Calculated properties

clean Si(001)-2×1, calculated in a cell of four dimers, reaction SiH4(g) → SiH3* + H* (dissociative adsorption) at the two atoms of one dimer (bare Si and bare Si), 1.18 nm² cell / transition-state theory on r²SCAN+rVV10 (remark: this method missed its lab check on barriers) / log10(k/s⁻¹) from the adsorbed state at 800 °C: 11.0 / log10(k/s⁻¹) from the adsorbed state at 1000 °C: 11.1
a-HfO₂ with an OH site density of 6.7 sites/nm², reaction O-H* + Ru(EtCp)2 → O-Ru(EtCp)* + EtCpH (Ru(EtCp)2 = bis(ethylcyclopentadienyl)ruthenium) at a full inhibitor layer of butanethiol (bound by BuSH + OH* → C4H9S* + H2O; 3.3 per nm²), slab cell with a surface area of 1.19 nm² / ωB97M-V//r²SCAN+rVV10 (remark: not checked against measurements; one patch of a glass that a learned potential made) / ΔEr for forming the adsorbed products from the non-interacting reactants: 0.44 eV
underdense amorphous InGaZnO₄ of density 5.24 g/cm³, Ga atom (bonded to 5 O; 3.89 Å from the defect) at an O vacancy (charge 0; the missing O was bonded to 2 In and 2 Zn; nearest metals In at 1.7 Å, Zn at 1.9 Å, In at 2.1 Å, Zn at 2.1 Å and Ga at 3.4 Å) / HSE06 on r²SCAN geometries (remark: such values missed their lab check; a learned potential made the glass) / gallium-71 quadrupolar coupling C_Q: -17.0 MHz
pre-reaction complex in the gas-phase reaction of MoCl₅ with cyclo[NHSiH₂NHSiH₂] to give Mo(NHSiH₂NHSiH₂Cl)Cl₄, doublet; second reactant: a molecular model of a silazane ring of two Si; surface modeled: silicon nitride / PW6B95-D3(BJ)//ωB97X-D3(BJ) (remark: not checked against measurements; a structure keeps a stray imaginary mode) / H − H(separated reactants) at 298 K: -93.6 kJ/mol
β-Si3N4(0001) with 6.0 OH and 6.0 NH per nm², carrying the product of Ru(dmbd)(CO)3 → Ru(dmbd)(CO)2* + CO, reaction Ru(dmbd)(CO)2* + H2 → Ru(dmbd)(CO)(H2)* + CO, slab cell with a surface area of 1.50 nm² / rev-vdW-DF2//r²SCAN+rVV10 (remark: not checked against measurements; the adsorbed and transition states count from slightly different forms of the surface; the reference surface relaxed to a lower form; the slab has a lower form) / activation barrier from the adsorbed state: 1.67 eV
gas-phase electron-impact dissociative ionization CoCl₂(NH₃) + e⁻ → Cl⁺ + CoCl(NH₃) + 2e⁻ / B2GP-PLYP-D3(BJ)//ωB97X-D3(BJ) (remark: not checked against measurements; spin-contaminated) / minimum energy thermochemically required for the reaction at 0 K: 16.32 eV
Si vacancy near the interface of pseudomorphic Si₀.₇₅Ge₀.₂₅ on Si(001), 4.8-Å depth into Si₀.₇₅Ge₀.₂₅ relative to interface 1, bonded to 4 Si atoms / HSE06 hybrid DFT (remark: one site in one model; a nearby site is lower; a lower state of another sort isn't counted; includes a wider rearrangement of the stack; this method missed its lab check) / ε(0/-1) − E_VBM, Si₀.₇₅Ge₀.₂₅: 0.53 eV / EC − Et (0/-1, Si₀.₇₅Ge₀.₂₅): 0.38 eV / 0/-1 trap level above the silicon valence band edge: 0.79 eV / EC − Et (0/-1, Si): 0.34 eV / ε(-1/-2) − E_VBM, Si₀.₇₅Ge₀.₂₅: 0.66 eV / EC − Et (-1/-2, Si₀.₇₅Ge₀.₂₅): 0.25 eV
single adsorbed Ru atom on Ru(0001) surface-alloyed with Al to 25% of the top layer / RPBE (remark: the same calculation in r2SCAN+rVV10 missed its lab check on metal adatoms; functionals disagree on its spin; the added element's arrangement is assumed) / adsorption energy relative to the free atom (negative = bound): -4.780 eV
low quartz (SiO₂), complex formed by a vacancy on the O sublattice and a Sn substitutional on Si, charge -1, spin 1/2, about C1 symmetry, nucleus: O with 2 Si at 1.61 to 1.62 Å, 3.35 Å from the atom with the most spin / HSE06 hybrid DFT / Np↑ − Np↓ in the atom's PAW sphere: 0.005 electrons
Ge(001)-2×1:H (otherwise fully H-covered) at −1.5% in-plane strain, reaction Cl* + H* → HCl(g) (recombinative desorption; both atoms leave one Ge atom) with both atoms from the first of two neighbouring top atoms that aren't dimerised (GeH-Cl and GeH-H), lateral cell area of 2.48 nm² / r²SCAN+rVV10 / d(H–Cl) at the TS (bond formed): 1.58 Å / TS bond length of the Ge–H bond that is cleaved: 1.70 Å / TS bond length of the Ge–Cl bond that is cleaved: 2.68 Å / lower bound on the imaginary mode frequency at the first-order saddle point: 685 cm-1
W-site vacancy in a freestanding trigonal-prismatic (2H) WS₂ monolayer / HSE06 hybrid DFT (remark: a charge is only barely stable) / most positive stable charge state: 0.00 e / most negative stable charge state: -2 e
Sr₂Pt₂Cd in Immm, r²SCAN geometry, a < b < c setting / LAK + Boltzmann transport with a constant mean free path (remark: the same calculation in r2SCAN missed its lab check) / Hall carrier density at 295 K from the absolute value of the average Hall coefficient: 6.97 ×10²² cm⁻³ / μH/λ at 295 K (mean free path λ in nm): 0.550 cm2/V·s
single Li adatom on free-standing monolayer h-BN with an H-terminated six-atom ring vacancy (6 rim atoms, one H each) / rev-vdW-DF2 on r²SCAN+rVV10 geometries (remark: the same calculation in r2SCAN+rVV10 missed its lab check) / −ΔE_ads at the most stable site, relative to the free atom: 0.30 eV / ETS (through-sheet penetration, free atom = 0): 0.17 eV / energy of the lowest-energy site referenced to the adatom on the pristine sheet: -0.12 eV / relative energy of the pass-through transition state (zero: adatom on pristine sheet): 0.35 eV
H-elimination step cyclo[CCH₂CH₂CH(O)CHCH₂CH₂CH]* → cyclo[CCH(O)CH₂CH₂CCHCH₂CH₂]* + H* on an Rh(111) slab / harmonic transition-state theory on RPBE//rev-vdW-DF2 / log10 of the rate constant of the forward reaction in s⁻¹ at 200 °C: 11.2 / log10 of the rate constant of the forward reaction in s⁻¹ at 300 °C: 11.5 / log10 of the rate constant of the forward reaction in s⁻¹ at 400 °C: 11.8 / log₁₀(k_−1/s⁻¹), reverse step, per site with θ = 1 for each reacting adsorbate, T = 300 °C: 8.0
the aqueous cleavage of the Si-N bond of Si(OH)-NH at a corner of the cage Si4(NH)6, whose other corners bear H (a cluster model of silicon nitride) by water, 3 further explicit waters, in pure water, direct path with no adduct / ωB97M-V/C-PCM//B3LYP-D4 (remark: this method missed its lab check) / G(reactant complex) − G(separated reactants) at 25 °C: 8.8 kJ/mol / G(TS) − G(separated reactants) at 25 °C for forming Si-O and breaking Si-N: 65.4 kJ/mol / ΔG(separated reactants → product complex) at 25 °C: -80.6 kJ/mol
amorphous InGaZnO_x (In/Ga/Zn molar ratio 1/3/6), O atom (bonded to 2 Ga and 1 Zn; 3.30 Å from the defect) at interstitial H (charge +1; as a hydroxyl; nearest metals Ga at 2.4 Å, Zn at 2.4 Å, Zn at 2.6 Å, Ga at 3.2 Å and Zn at 3.4 Å) / r2SCAN meta-GGA (remark: not checked against measurements; a learned potential made the glass; without the cell's charged background, about 0.2 eV higher per unit of positive charge; with the core hole its sign may differ) / initial-state ΔBE(O 1s) vs. the O mean in the defect-free film: 0.04 eV / initial-state ΔBE(O 1s) vs. the same atom without the defect: 0.05 eV